Simulation summary

At the r²SCAN level, RbCuCrS4 (space group I-4) shows a total magnetic moment per atom of 0.0 μB per atom. At the HSE06 level, cubic double perovskite Sr₂AlTaO₆ shows a calculated lowest direct bandgap of 5.27 eV, a mass per unit volume of 6.76 g/cc and a ΔE vs. competing phases of -38 meV/atom. According to PBE, TaOs (space group Pmma) has a mean atomic volume of 16 A^3/atom. According to r²SCAN, YMn₂As₂ (space group I4/mmm) has a mass per unit volume of 6.09 g/cc, a ΔE vs. competing phases of 164 meV/atom, a cohesive energy of 4.04 eV atom⁻¹ and a total DOS at the Fermi energy of 0.42 per eV per atom. At the r²SCAN level, CuNi₂O₃ (space group P3₁21) shows a calculated lowest direct bandgap of 0.93 eV. At the HSE06 level, BaSrDyNbO₆ (space group F-43m) (remark: 4f levels left out) shows a calculated lowest direct bandgap of 4.55 eV. At the r²SCAN level, Pa2Pt2Sn (space group Cmmm) shows a mean atomic volume of 22 A^3/atom. At the r²SCAN+rVV10 level, BiAl₂SbO₆ (space group R3) shows an enthalpy of formation of -2.4 eV atom⁻¹. At the PBE level, CaTaB₄ (space group P6/mmm) shows a total magnetic moment per atom of 0.0 μB per atom. At the PBE level, TaOsSn (space group F-43m) shows a mean atomic volume of 20 A^3/atom. According to r²SCAN, Nd₃Ta₂N₆ (space group I4/mmm) has a mass per unit volume of 9.05 g/cc and a total DOS at the Fermi energy of 0.13 per eV per atom. At the r²SCAN level, CaU4O13 (space group P-1) shows a mean atomic volume of 16 A^3/atom. According to the learned potential PET-MAD, at its own relaxed structure and not DFT's, Pd₃TiTe₆ (space group P-31c) has a volume after relaxation with a machine learning potential of 24.30 A^3/atom, an E_f (MLIP energies, MLIP-relaxed geometries) of -0.478 eV atom⁻¹ and a machine-learned force field energy above the hull of competing phases at MLFF-optimised geometries of 34 meV/atom. According to r²SCAN, Rb₃CuF₅ (space group P4/mbm) (remark: the magnetic order is undecided) has a highest magnetic moment on any atom of 0.76 μB, a magnetic polarization J of 0.07 T and a min(E_non-FM) − EFM of 0.0 meV per magnetic atom. According to r²SCAN+U, CoBrCl (space group Pmn2₁) has an enthalpy of formation of -0.8 eV atom⁻¹. According to HSE06, Li₂CuAuTe₂ (space group P-4m2) has a calculated Eg of 1.4 eV. According to r²SCAN, D022 VNi3 (space group I4/mmm) has a mass per unit volume of 8.68 g/cc, a ΔE vs. competing phases of -47 meV/atom, a cohesive energy of 4.88 eV atom⁻¹ and a total DOS at the Fermi energy of 0.55 per eV per atom. According to r²SCAN, ordered Sc₀.₂₅Ga₀.₇₅N (space group Pm-3m) has a mean atomic volume of 10 A^3/atom. According to HSE06, CsZn₂(BO₃)Cl₂ (space group R32) has a calculated Eg of 5.7 eV. At the PBE level, HgMoO₄ (space group C2/c) shows a mass per unit volume of 6.77 g/cc, a ΔE vs. competing phases of -13 meV/atom and a cohesive energy of 4.60 eV atom⁻¹. At the HSE06 level, CuAl₄P₃S₂ (space group I-4m2) shows a calculated lowest direct bandgap of 2.12 eV. At the HSE06 level, Bi₄SnTe₄ (space group P-3m1) shows a mass per unit volume of 7.78 g/cc and a ΔE vs. competing phases of 7 meV/atom. Measurements on Bi4SnTe4 (trigonal) find a density of 8.055 g/cm³ (calculated from X-ray lattice parameters). According to r²SCAN+rVV10, TlSnF3 (space group P21) has a calculated Eg of 3.2 eV. At the r²SCAN level, W11B4P4 (space group P-4m2) shows a bulk modulus B of 297 GPa.